| Compound | System | Functional | Remark | Result |
|---|---|---|---|---|
| rutile TiO2 with 4 Si for Ti in 8 formula units | one quasi-random cell, stress-free, space group Cm, the ideal rutile cell's axes a ≤ b, single domain at 0 K and fixed strain | GGA-PBEsol | the same calculation in r2SCAN+rVV10 missed its lab check; the cell is polar, so this may be a frozen ferroelectric's response; undoped rutile TiO2 comes out much too soft | relative permittivity εr in the b direction from the D–E chord between ±1 MV/cm 36.4; ΔPb at 1 MV/cm (stiffer polarity) 3.11 μC/cm2; stored energy density ∫E dP from 0 to 1 MV/cm along b, on the stiffer side of the P–E curve 1.54 J/cm³; change in polarization on applying 1 MV/cm along the softer of the ±b directions 3.16 μC/cm2; stored energy density U under an electric field of 1 MV/cm in the more polarizable sense along b 1.58 J/cm³ |
| gas-phase reaction Co(CO)2(NO)(thf) → Co(CO)2(NO) + THF | thf: tetrahydrofuran | r²SCAN-D4//PBE0-D3(BJ) | this method missed its lab check; the program warned about an electronic state | bond dissociation enthalpy, ΔH_298 82.2 kJ mol⁻¹ |
| amorphous SiO2 with 4.1 OH per nm² | reaction [C2H3O2]* + HfI4 → I* + [C2H3O2]HfI3 at a full inhibitor layer of acetic acid (bound by AcOH + OH* → C2H3O2* + H2O; 3.4 per nm²), 1.45 nm² cell | HSE06-D3(BJ)//r²SCAN+rVV10 | not checked against measurements; one patch of a glass that a learned potential made; the slab has a lower form | ΔETS (vs. separated reactants) 0.36 eV; reaction barrier from the adsorbed state 2.08 eV; final-state energy with products adsorbed, relative to reactants at infinite separation -0.83 eV; net reaction energy with reactants and products at infinite separation 0.19 eV |
| SiH2I2 adsorbed on amorphous Si3N4 with 4.3 NH2 and 4.3 NH per nm² | coverage 0.86 per nm², intact | r²SCAN+rVV10 | partly dissociated, with a bond stretched by over 18%; one small patch, and a learned potential made the glass; the surface is metastable, as it has a lower form | deformation energy of the substrate 0.69 eV; adsorbate distortion energy 1.63 eV; interaction term of the adsorption energy, with adsorbate and surface in their deformed geometries -3.36 eV; non-local van der Waals contribution to the adsorption energy -0.41 eV; ΔE_ZPE on adsorption 0.05 eV; highest-frequency harmonic mode of the adsorbate 2292 cm-1 |
| low-density a-InGaZnO4 model with ρ = 4.75 g·cm⁻³ | O atom (bonded to 2 In and 2 Zn; 3.85 Å from the defect) at interstitial H (charge -1; as H on metal; nearest metals Ga at 1.6 Å, In at 2.9 Å, Zn at 2.9 Å, In at 3.1 Å and Zn at 3.1 Å) | r²SCAN | such values missed their lab check; a learned potential made the glass; the structure isn't a minimum in HSE06; usually not the lowest form at this charge; includes a lasting rearrangement of the glass | C_Q(¹⁷O) -3.01 MHz; asymmetry parameter of the nuclear quadrupole interaction 0.47 |
| alpha-Al2O3 | Mo dopant on an Al site, q = +3 | r²SCAN + T-matrix | not checked against measurements; the defect's scattering is probably a little low; a weak resonance can come from the cell's size | frequency of resonant phonon scattering 4.1 THz |
| freestanding HfO2 membrane with (001) faces and 6 cation layers, derived from the monoclinic P21/c polymorph | 2 F in place of one O, substitution density 1 per 26 Å² on each surface | one-shot HSE06 on r²SCAN+rVV10 orbitals and geometries | not checked against measurements | surface energy σ (mean of both faces, relative to the crystal and free HF and H2O at 0 K) -0.01 J m-2; relative energy ΔE with the bulk m-phase (P21/c) and isolated HF and H2O at 0 K as reference states -4.1 meV per cation; surface reaction energy for HF on the bare film, per O swapped for 2 F with H2O eliminated (negative if downhill) -2.685 eV; Δ(E_vac − E_VBM) relative to the bare film (bulk VBM, mean of the two faces) -0.10 eV |
| hexagonal GaN (P63mc) with Ge substituting for 6.25% of the Ga atoms (2.7×10²¹ cm⁻³) | regularly spaced neutral dopants, constrained to the pristine r2SCAN cell, no SO coupling | HSE06 on r²SCAN geometries | this method missed its lab check | calculated Δ(EC − EV) on doping for the host-like band edges -0.394 eV |